First-principles data

NiAs-type MgSe by r2SCAN+rVV10 => ionisation energy of a hydrogen-like donor 30.2 meV, orbit radius of a donor electron in the hydrogenic model 16.6 Å, total (electronic + ionic) dielectric constant ε0 for screening of a point charge 14.3
monoclinic AcZrO2N [#7] by r2SCAN => ionisation energy of a hydrogen-like donor 5.2 meV, orbit radius of a donor electron in the hydrogenic model 25.4 Å, total (electronic + ionic) dielectric constant ε0 for screening of a point charge 55.2